First-principles data

crystal  space group  functional  result
Lu3NiGa2In3  P-62m  r²SCAN  calculated density 9.616 g/cm³; mean nearest-neighbour (NN) spacing 2.781 Å; length of lattice vector a 7.075 Å; c 4.252 Å; ⟨dNN⟩ (In site, 6-fold coordination) 2.823 Å
Cs2AuBi  Cmcm  SevenNet-0 (machine-learned potential)  average volume per atom 45 Å³ per atom